Computed values

a-Nb₂O₅-TeO₂ (molar ratio 5.8:94.2) by r2SCAN+rVV10 (remark: a learned potential made the glass; this method failed its lab check; its conductivities tend to be low) -> κ_AF(300 K) 0.530 W/(m K), thermal diffusivity at 300 K 0.256 mm²/s
a-Te₇₂Ge₁₉S₉ by r2SCAN+rVV10 (remark: a learned potential made the glass; this method failed its lab check; its conductivities tend to be low) -> κ_AF(300 K) 0.124 W/(m K), thermal diffusivity at 300 K 0.108 mm²/s
amorphous Hf78Sc22 oxide by r2SCAN+rVV10 (remark: a learned potential made the glass; this method failed its lab check; its conductivities tend to be low) -> κ_AF(300 K) 0.849 W/(m K), thermal diffusivity at 300 K 0.333 mm²/s
a-Te₅₉As₃₀Ge₁₁ by r2SCAN+rVV10 (remark: a learned potential made the glass; this method failed its lab check; its conductivities tend to be low) -> κ_AF(300 K) 0.123 W/(m K), thermal diffusivity at 300 K 0.102 mm²/s
a-B₄₅N₄₅C₁₀ (ρ = 1.925 g/cm³) by r2SCAN+rVV10 (remark: a learned potential made the glass; this method failed its lab check; its conductivities tend to be low) -> κ_AF(300 K) 1.32 W/(m K), thermal diffusivity at 300 K 0.795 mm²/s
amorphous Hf60W40 oxide by r2SCAN+rVV10 (remark: a learned potential made the glass; the cells have voids; this method failed its lab check; its conductivities tend to be low) -> κ_AF(300 K) 0.558 W/(m K), thermal diffusivity at 300 K 0.268 mm²/s
amorphous Ta51Si19Al15Ti15 oxide by r2SCAN+rVV10 (remark: a learned potential made the glass; this method failed its lab check; its conductivities tend to be low) -> κ_AF(300 K) 0.704 W/(m K), thermal diffusivity at 300 K 0.328 mm²/s
a-ZrO₂-PbO-BaO (molar ratio 58:37:5) by r2SCAN+rVV10 (remark: a learned potential made the glass; this method failed its lab check; its conductivities tend to be low) -> κ_AF(300 K) 0.593 W/(m K), thermal diffusivity at 300 K 0.287 mm²/s
a-ZnO-Ga₂O₃-WO₃ (molar ratio 65.2:12.4:22.5) by r2SCAN+rVV10 (remark: a learned potential made the glass; this method failed its lab check; its conductivities tend to be low) -> κ_AF(300 K) 0.607 W/(m K), thermal diffusivity at 300 K 0.252 mm²/s
a-Al₂O₃-SnO₂-In₂O₃-Ga₂O₃ (molar ratio 30.8:46.2:15.4:7.7) by r2SCAN+rVV10 (remark: a learned potential made the glass; this method failed its lab check; its conductivities tend to be low) -> κ_AF(300 K) 0.879 W/(m K), thermal diffusivity at 300 K 0.352 mm²/s
a-In₂O₃-Al₂O₃ (39 mol% Al₂O₃, balance In₂O₃) by r2SCAN+rVV10 (remark: a learned potential made the glass; this method failed its lab check; its conductivities tend to be low) -> κ_AF(300 K) 0.794 W/(m K), thermal diffusivity at 300 K 0.324 mm²/s
amorphous Ge28Se49Te23 by r2SCAN+rVV10 (remark: a learned potential made the glass; this method failed its lab check; its conductivities tend to be low) -> κ_AF(300 K) 0.135 W/(m K), thermal diffusivity at 300 K 0.110 mm²/s
a-ZnO-SiO₂ (molar ratio 73:27) by r2SCAN+rVV10 (remark: a learned potential made the glass; this method failed its lab check; its conductivities tend to be low) -> κ_AF(300 K) 0.670 W/(m K), thermal diffusivity at 300 K 0.277 mm²/s
a-Si₀.₆₆Ca₀.₂₁Y₀.₁₃O₁.₀₇N₀.₄₄ by r2SCAN+rVV10 (remark: a learned potential made the glass; this method failed its lab check; its conductivities tend to be low) -> κ_AF(300 K) 0.877 W/(m K), thermal diffusivity at 300 K 0.430 mm²/s
a-Se₅₀Te₅₀ by r2SCAN+rVV10 (remark: a learned potential made the glass; this method failed its lab check; its conductivities tend to be low) -> κ_AF(300 K) 0.142 W/(m K), thermal diffusivity at 300 K 0.118 mm²/s
a-TiO₂-HfO₂-Lu₂O₃ (molar ratio 66.7:25.8:7.5) by r2SCAN+rVV10 (remark: a learned potential made the glass; this method failed its lab check; its conductivities tend to be low) -> κ_AF(300 K) 0.962 W/(m K), thermal diffusivity at 300 K 0.363 mm²/s
a-Ge₄₉Te₃₂Se₁₉ by r2SCAN+rVV10 (remark: a learned potential made the glass; this method failed its lab check; its conductivities tend to be low) -> κ_AF(300 K) 0.179 W/(m K), thermal diffusivity at 300 K 0.129 mm²/s
a-ZnO-SiO₂-Ga₂O₃ (molar ratio 70.2:23.4:6.4) by r2SCAN+rVV10 (remark: a learned potential made the glass; this method failed its lab check; its conductivities tend to be low) -> κ_AF(300 K) 0.683 W/(m K), thermal diffusivity at 300 K 0.277 mm²/s
a-Te₇₄As₁₄Se₁₂ by r2SCAN+rVV10 (remark: a learned potential made the glass; this method failed its lab check; its conductivities tend to be low) -> κ_AF(300 K) 0.139 W/(m K), thermal diffusivity at 300 K 0.121 mm²/s
a-Te₅₅Se₂₃Ge₂₂ by r2SCAN+rVV10 (remark: a learned potential made the glass; this method failed its lab check; its conductivities tend to be low) -> κ_AF(300 K) 0.125 W/(m K), thermal diffusivity at 300 K 0.106 mm²/s
a-S₅₀Ge₃₁Se₁₉ by r2SCAN+rVV10 (remark: a learned potential made the glass; this method failed its lab check; its conductivities tend to be low) -> κ_AF(300 K) 0.183 W/(m K), thermal diffusivity at 300 K 0.145 mm²/s
a-In₀.₇₈Zn₀.₂₂O₁.₃₉ by r2SCAN+rVV10 (remark: a learned potential made the glass; this method failed its lab check; its conductivities tend to be low) -> κ_AF(300 K) 0.802 W/(m K), thermal diffusivity at 300 K 0.316 mm²/s
a-Si₀.₂₆C₀.₅₆H₀.₁₈ (ρ = 2.434 g/cm³) by r2SCAN+rVV10 (remark: a learned potential made the glass; this method failed its lab check; its conductivities tend to be low) -> κ_AF(300 K) 1.00 W/(m K), thermal diffusivity at 300 K 0.511 mm²/s
a-SnO₂-Ga₂O₃ (molar ratio 88.9:11.1) by r2SCAN+rVV10 (remark: a learned potential made the glass; this method failed its lab check; its conductivities tend to be low) -> κ_AF(300 K) 0.850 W/(m K), thermal diffusivity at 300 K 0.342 mm²/s
amorphous Si66Al22Ca12 oxide by r2SCAN+rVV10 (remark: a learned potential made the glass; the cells have voids; this method failed its lab check; its conductivities tend to be low) -> κ_AF(300 K) 0.899 W/(m K), thermal diffusivity at 300 K 0.490 mm²/s
amorphous Zn40Ga30Sn30 oxide by r2SCAN+rVV10 (remark: a learned potential made the glass; this method failed its lab check; its conductivities tend to be low) -> κ_AF(300 K) 0.806 W/(m K), thermal diffusivity at 300 K 0.311 mm²/s
amorphous La50Ta50 oxide by r2SCAN+rVV10 (remark: a learned potential made the glass; this method failed its lab check; its conductivities tend to be low) -> κ_AF(300 K) 0.692 W/(m K), thermal diffusivity at 300 K 0.313 mm²/s
a-HfO₂-SiO₂-ZrO₂ (27 mol% SiO₂ and 6 mol% ZrO₂, balance HfO₂) by r2SCAN+rVV10 (remark: a learned potential made the glass; this method failed its lab check; its conductivities tend to be low) -> κ_AF(300 K) 0.681 W/(m K), thermal diffusivity at 300 K 0.298 mm²/s
a-HfO₂-Al₂O₃-TiO₂-Y₂O₃ (molar ratio 40.8:19.7:27.6:11.8) by r2SCAN+rVV10 (remark: a learned potential made the glass; this method failed its lab check; its conductivities tend to be low) -> κ_AF(300 K) 0.927 W/(m K), thermal diffusivity at 300 K 0.365 mm²/s
a-La₂O₃-Y₂O₃-Al₂O₃ (24 mol% Y₂O₃ and 22 mol% Al₂O₃, balance La₂O₃) by r2SCAN+rVV10 (remark: a learned potential made the glass; this method failed its lab check; its conductivities tend to be low) -> κ_AF(300 K) 0.751 W/(m K), thermal diffusivity at 300 K 0.348 mm²/s
a-B₀.₆Si₀.₄ (ρ = 2.282 g/cm³) by r2SCAN+rVV10 (remark: a learned potential made the glass; this method failed its lab check; its conductivities tend to be low) -> κ_AF(300 K) 0.803 W/(m K), thermal diffusivity at 300 K 0.388 mm²/s
a-(PbO)₀.₄₉₃(SiO₂)₀.₅₀₇ by r2SCAN+rVV10 (remark: a learned potential made the glass; this method failed its lab check; its conductivities tend to be low) -> κ_AF(300 K) 0.423 W/(m K), thermal diffusivity at 300 K 0.232 mm²/s